Simulation summary

1. orthorhombic Ca2In2O5 (Ima2, No. 46), biaxially strained by +1% in the (001) plane: PBE+D3 calculated bandgap 0.9 eV